compound	space group	system	method	remark	ΔE_B(Y 3d) relative to the same site in the perfect lattice [eV]	Y 3d core-level binding energy shift relative to the average over Y sites in the perfect crystal [eV]
cubic Y2O3	Ia-3	Si on Y's site, charge +1, on the Y site with 6 O at 2.25 to 2.33 Å, atom: Y with 6 O at 2.20 to 2.68 Å, 4.0 Å from the defect	PBEsol ΔSCF on r2SCAN geometries	such values missed their lab check, which had only other elements	0.59	0.56